Computed values

an isolated Sn atom adsorbed at the B-type ledge of Rh(111) (triangular microfacet geometry) was studied in transition-state theory on RPBE with PBEsol's prefactor (remark: the same calculation in r2SCAN+rVV10 missed its lab check on barriers; only a scale, as the barrier is under 3 kT), where its on-terrace surface-diffusion hopping rate per path at 250 °C equals 1.2e+11 s⁻¹ and its on-terrace surface-diffusion hopping rate per path at 400 °C equals 2.1e+11 s⁻¹.

Ir_Ni in NiSi2(111) (Si-terminated, site depth 3.8 Å) was studied in rev-vdW-DF2, where its Δz of Ir from the topmost clean-surface atoms (positive outward) equals -3.78 Å, its off-centre displacement of the iridium atom equals 0.03 Å, its minimum Ir–Si interatomic distance equals 2.43 Å, its net Bader charge of Ir equals -2.10 e and its maximum host-atom displacement equals 0.14 Å.

the product complex of the gas-phase abstraction Ni(tmeda)Cl2 + Cl → Ni(CH3N(CH3)CH2CHN(CH3)CH3)Cl2 + HCl (doublet; tmeda: tetramethylethylenediamine) was studied in ωB97X-D3(BJ) (remark: spin-contaminated), where its C-H internuclear distance for the bond broken in going from reactants to products equals 3.32 Å, its Mayer bond order (MBO) of the C–H bond cleaved during the reaction equals 0.00, its Cl–H distance (bond formed in the reaction) equals 1.32 Å and its MBO of the Cl–H bond that forms in the reaction equals 0.86.

Within rev-vdW-DF2, the decomposition of TaBr5* to TaBr4* + Br* over silicon-terminated TaSi2(10-12) with preadsorbed hydrogen (13.8 atoms/nm²) (1.53 nm² of surface per periodic cell) (remark: this method missed its lab check on clean surfaces' barriers; it binds differently on the clean surface) is found to have a transition-state energy relative to that on the clean surface, both referenced to the gas phase of 1.58 eV.

Within harmonic transition-state theory on RPBE//rev-vdW-DF2, the reaction Sc(Me-amd)Cp2* → Sc(Me-amd)(Cp)* + (Cp)* on Al/Sc-terminated Al3Sc(111) precovered with 10.3 Sc per nm² (2.03 nm² cell, Me-amd: N,N'-dimethylacetamidinate) (remark: the program warned about an electronic state; an adsorbate's ring lies on the surface, and has nearly left its metal; an adsorbed state may be short-lived; it may split as it lands; the path may rise further; only an estimate, as no saddle converged; may be too fast, as any rise to the separated fragments isn't counted) is found to have a log10 of the forward rate constant in s⁻¹ at 200 °C of 11.6, a log10 of the forward rate constant in s⁻¹ at 300 °C of 11.7 and a log10 of the forward rate constant in s⁻¹ at 400 °C of 11.8.

The band of the twist of GeH2 bonded to two Ge (one mode per cell) at the reacting site after the step Ge2H6(g) → Ge2H5* + H* (at the two atoms of one dimer (bare Si and bare Ge)) on otherwise H-terminated Si(001)-2×1 (cell covering 2.4 square nanometres) was studied in rev-vdW-DF2 (remark: the product may have lower forms), where its vibrational frequency in the harmonic approximation equals 604 cm-1.

Within DFT-r2SCAN, an O vacancy near the interface of HfO2 on GaN(0001) (3.3 Å into the amorphous HfO2 from interface 1, the Ga face, (0001), of GaN against HfO2, at a site bonded to 4 Hf) (remark: one site in one model; one charge is only metastable; the defect moves or rebonds away from this site; a lower structure may be missing; the same calculation in HSE06 missed its lab check) is found to have an E(+2/+1) − E_V, with E_V of GaN of 5.21 eV.

Within DD-r²SCAN, a barium substitutional on hafnium adjacent to a fluorine substitutional on oxygen in monoclinic hafnium(IV) oxide in P2_1/c, no. 14 (most stable configuration of each charge state) (remark: its two charges lie on unlike sites or axes; not checked against measurements) is found to have a (1-/3-) transition level above the valence band of 6.15 eV, a pressure coefficient of ε(-1/-3) − E_V of 15 meV/GPa and a d(E_C − E_T)/dp, -1/-3 level of -7 meV/GPa.

A Zn atom (bonded to 4 O at 1.91 to 2.12 Å) in amorphous indium gallium zinc oxide with an atomic ratio of In:Ga:Zn = 5:1:6 (no defects, quench #7) was studied in LAK on r²SCAN geometries (remark: such values missed their lab check; a learned potential made the glass), where its ⁶⁷Zn quadrupole coupling constant (C_Q) equals 42.9 MHz.

Within transition-state theory with Eckart tunneling on r²SCAN-D4//ωB97X-D3(BJ), the gas-phase protolysis of Si(CH3)3(N(CH3)2) by CH3CH2OH to Si(CH3)3(OCH2CH3) + HN(CH3)2 (remark: the same calculation in ωB97M-V missed its lab check on rates) is found to have a log₁₀[k_∞(100 °C)/(cm³ molec⁻¹ s⁻¹)] of -25.5, a log₁₀[k_∞(200 °C)/(cm³ molec⁻¹ s⁻¹)] of -23.4, a log₁₀[k_∞(300 °C)/(cm³ molec⁻¹ s⁻¹)] of -22.1 and a log₁₀[k_∞(400 °C)/(cm³ molec⁻¹ s⁻¹)] of -21.1.

Within DFT-r2SCAN, a regular Si–Si bond with an extra H near the interface of SiO2 on Si0.75Ge0.25(001) strained to the silicon lattice (d_int = 1.6 Å (in Si0.75Ge0.25, from interface #1)) (remark: one site in one model; not checked against measurements) is found to have a H dissociation energy to an interstitial site 8.3 Å into Si0.75Ge0.25, E_F at E_V of Si0.75Ge0.25 (positive if bound) of 0.41 eV and a H trapping energy relative to the H interstitial 8.3 Å into Si0.75Ge0.25 (positive = bound), E_F at the gap center of Si0.75Ge0.25 of 0.34 eV.

wurtzite-phase Al0.67Sc0.33N in which arsenic occupies 8.33% of the anion positions (fully relaxed Al32Sc16N44As4 supercell, one special quasi-random structure) was studied in HSE06 on r²SCAN+rVV10 geometries (remark: this method missed its lab check), where its calculated energy gap (counting any defect levels) equals 2.71 eV.

antipolar o-HfO2 (Pbca) with 6.25% La cation substitution compensated by 1.56% vacancies on the O sublattice (ε_xx = ε_yy = -3% referred to the polar phase's (001) plane, this phase's own lowest-energy orientation, one SQS realization, Hf30La2O63) was studied in r²SCAN+rVV10, where its V/N_cation equals 33.09 Å3 and its σ_in-plane, mean (+ tensile, − compressive) equals -4.1 GPa.

A lead substitutional on zirconium in baddeleyite (zirconium(IV) oxide) (charge -1, spin 1/2, about C1 symmetry, nucleus: O with 2 Zr at 2.03 to 2.06 Å and 1 Pb at 2.30 Å, 2.3 Å from the atom with the most spin) was studied in r²SCAN on HSE06 geometries (remark: this charge is never the stable one; in a test radical the isotropic part was over 25% off the all-electron value), where its isotropic ¹⁷O HFCC equals -22.2 MHz and its anisotropic part b of the ¹⁷O hyperfine interaction (A∥ = a_iso + 2b) equals -9.86 MHz.

A zinc substitutional on gallium adjacent to a hydrogen interstitial defect in cubic gallium monophosphide (charge 0, atom: P with 1 Zn at 2.29 Å and 3 Ga at 2.34 to 2.35 Å, 2.3 Å from the defect) was studied in r²SCAN ΔSCF (remark: such values missed their lab check, which had only other elements; one k-point can split like atoms by about 0.3 eV), where its P 2p core-level shift (CLS) referenced to the ideal bulk crystal equals -0.21 eV, its initial-state component of the phosphorus 2p XPS chemical shift, referenced to the defect-free host equals -0.25 eV and its final-state contribution to the P 2p core-level shift relative to the perfect crystal equals 0.04 eV.

Within r²SCAN+rVV10, the non-polar Pbcn phase of HfO2 with 12.5% of the cations replaced by La and 3.12% of the O sites vacant for charge compensation (ε_xx = ε_yy = -2% referred to the polar phase's (001) plane, this phase's own lowest-energy orientation, one SQS realization, Hf28La4O62) (remark: not checked against measurements) is found to have a calculated energy gap (counting any defect levels) of 3.97 eV.

Within binary-encounter-Bethe (BEB) theory on G0W0 levels//ωB97X-D3(BJ), gaseous Al(OH)3 (name: trihydroxoaluminium) (remark: not checked against measurements) is found to have a k_ion (Maxwellian electrons, k_BT = 2 eV) of 9e-17 m³/s, a k_ion (Maxwellian electrons, k_BT = 3 eV) of 1e-15 m³/s, a k_ion (Maxwellian electrons, k_BT = 5 eV) of 8.2e-15 m³/s and a k_ion (Maxwellian electrons, k_BT = 10 eV) of 4.9e-14 m³/s.

A C atom (bonded to 3 H and C; one of 3 alike) of intact adsorbed GaEt3 on clean AlN(10-10) surface (surface concentration Γ = 1.08 nm⁻²) was studied in r²SCAN ΔSCF on r²SCAN+rVV10 geometries (remark: its lab check passed, but had no case like this; at best metastable, as a reacted form is lower), where its binding energy E_b of the carbon 1s level with respect to the vacuum level of the surface without adsorbates (calibrated to one measured line) equals 290.16 eV.

An ordered monolayer of the phosphonic acid C18H39O3P (R-PO(OH)2 → RPO3H* + H*, R = octadecyl, H* on a surface anion) on bare hexagonal La2O3(0001) was studied in r²SCAN+rVV10 on rev-vdW-DF2 geometries (remark: this kind of calculation missed its lab check; at one density or more, protons moved, so the layer isn't quite the equation's product; at one density or more, includes a rearrangement of the surface), where its energetically most favorable coverage on a per-molecule basis (out of 2.99, 3.74 and 4.99) equals 2.99 molecules/nm².

Ta substituting for Al at the Σ5 (310)[001] symmetric tilt grain boundary in θ-CuAl2 (1.1 solute atoms/nm²) was studied in DFT-PBEsol (remark: not checked against measurements; may include another fault beside the boundary), where its segregation energy at the most favourable site relative to the corresponding bulk CuAl2 site, negative if bound equals -0.34 eV.

Within RPBE on rescaled rev-vdW-DF2 geometries, substitutional Sc on the Ni site 0.7 Å below the Ni-terminated δ-Ni2Si(100) surface (Sc relaxes to an off-site position, axes chosen so that b < a < c) (remark: the same calculation in rev-vdW-DF2 missed its lab check on pure metals; the clean slab may be magnetic; run without spin, though it may be magnetic) is found to have a Sc_Ni defect formation energy (μ_Sc from solid Sc, μ_Ni from ferromagnetic bulk Ni) of -0.10 eV.

Li on Ga's site next to Mn on Ga's site in wurtzite GaN in P63mc (charge +1, spin 1/2, about Cs symmetry, nucleus: Mn with 4 N at 1.72 to 1.83 Å, part of the defect and with the most spin) was studied in r²SCAN on HSE06 geometries (remark: transition-metal guests' couplings missed their lab check; the ground state is unsure; may not be the lowest state of this charge; may be spin-contaminated; the orbital term is left out, and may be large), where its ⁵⁵Mn isotropic hyperfine coupling constant equals -119 MHz and its A_aniso(⁵⁵Mn) (A∥ = A_iso + 2A_aniso) equals -36.2 MHz.

Within DFT-r2SCAN, dissolved Sc in NbSi2 in P6222 (rich limits set by the pure elements or spontaneous vacancies, ignoring other compounds) (remark: this method missed its lab check; this route is in doubt) is found to have an equilibrium activation energy Q for diffusion via Nb vacancies in the Nb-rich limit, measured from its lowest-energy site of 8.70 eV and an equilibrium activation energy Q for diffusion via Nb vacancies in the Si-rich limit, measured from its lowest-energy site of 6.98 eV.

Within TASK on r²SCAN geometries, B-site-doped BAs (F-43m) with 5.7×10²⁰ C atoms per cm³ (1.56% of that sublattice) (without spin-orbit coupling, periodic arrangement of neutral dopant atoms, undoped bulk r2SCAN cell dimensions) (remark: the same calculation in HSE06 missed its lab check; its carriers are neither clearly free nor bound) is found to have a calculated doping-induced band gap change between the host-like band edges of -0.058 eV.